Computed values

ruthenium thermal ALD on Ru(10-11), metal precursor dicarbonyl(cyclopentadienyl)(ethyl)ruthenium(II), co-reactant N2H4, doses: 10 Pa for 2 s then 100 Pa for 10 s, with 5 s purges
functional: a mean-field microkinetic model on RPBE//rev-vdW-DF2 (worse than guessing on published processes)
remark: this model missed its lab check; the model has no sink for the precursor's carbon, so any that stays limits growth; no growth of Ru, with solid C favoured; that may be false, as this functional puts deposition too far uphill
net Ru growth per cycle at 100 °C: 0.00 atoms/nm²
net Ru growth per cycle at 200 °C: 0.00 atoms/nm²

thermally driven ALD of RuSi (pulse order: RuH2(PF3)4, Si2H6) on the CsCl-type RuSi(110) surface terminated by ruthenium and silicon, doses: 10 Pa for 2 s then 100 Pa for 10 s, with 5 s purges
functional: a mean-field microkinetic model on rev-vdW-DF2 (worse than guessing on published processes)
remark: this model missed its lab check; growth from the precursor alone may be false; unlimited, CVD-like growth from an endless supply of gas, off the film's composition; the precursor alone deposits more if its residues can form a compound; not yet steady
net Ru growth per cycle at 400 °C: 0.27 atoms/nm²
net Si growth per cycle at 400 °C: 0.40 atoms/nm²